Computed values

crystal  space group  functional  remark  result
Ba dissolved in Pt at 750 K  -  r2SCAN meta-GGA  -  minimum segregation energy -4.29 eV; volume misfit of the solute atom 15.9 Å^3
Ag in Cu  -  r2SCAN meta-GGA  -  SFE slope dγ_SF/dc -1.00 mJ/m² per at.%; stacking-fault energy γSF of the unalloyed metal 51.1 mJ/m²; volume misfit of the solute atom 6.21 Å^3
tetragonal TaNi2 (001)/cubic MgO (100) junction  -  r²SCAN+rVV10  this method failed a lab check: work of separation  ideal work of separation (W_sep) 0.909 J/m2
cubic NaCl (110)/cubic Ge (110) heterointerface, lattice match 4  -  r²SCAN+rVV10 with HSE06 band edges  -  valence band step from Ge to NaCl -4.37 eV; conduction band step from Ge to NaCl 1.65 eV
Ni3Si/Si (110) interface  -  r2SCAN meta-GGA  -  interfacial energy 0.649 J/m2
film of cubic Sc3InN (100) on tetragonal BaS3 (001)  -  r²SCAN+rVV10 with HSE06 band edges  this method failed a lab check: a barrier's change between two metals on one substrate  electron barrier height 1.61 eV; hole barrier height 0.841 eV
orthorhombic GeS (100)/rhombohedral RbHoO2 (10-11) junction, lattice match 4  -  r²SCAN+rVV10  -  ideal work of separation (W_sep) 0.228 J/m2; shortest interatomic distance across the interface 3.37 Å; interface dipole potential step ΔV 1.26 eV
Fm-3m Pt(100) on Pnma SrCaSn(100), fit 3  -  r²SCAN+rVV10  -  shortest interatomic distance across the interface 2.63 Å; interface dipole potential step ΔV 4.03 eV
Fm-3m Pt(111) on P63/mmc Ta4AlC3(0001)  -  r²SCAN+rVV10  -  ideal work of separation (W_sep) 5.96 J/m2; shortest interatomic distance across the interface 2.52 Å; work function difference (Pt minus Ta4AlC3) 0.927 eV
Li2ThPt2  R-3m  r2SCAN meta-GGA  -  shear modulus of elasticity 29 GPa; modulus of elasticity 79 GPa
cubic SiC2N4 (100)/monoclinic TaON (11-1) heterointerface  -  r²SCAN+rVV10 with HSE06 band edges  -  valence band step from TaON to SiC2N4 -0.300 eV; conduction band step from TaON to SiC2N4 2.19 eV
F-43m InSb(111)A on Pnma Ca2Ge(001)  -  r²SCAN+rVV10 with HSE06 band edges  -  valence band step from Ca2Ge to InSb -0.256 eV; conduction band step from Ca2Ge to InSb -0.862 eV